DFT results

Calculations on the As interstitial in Mg3CdTe4 (P-43m) (an ordered alloy) with DD-RSH-CAM yield a distance from the As atom to its nearest neighbour, Cd (charge +1) of 2.58 Å and a distance from the As atom to its nearest neighbour, Cd (charge -1) of 2.57 Å.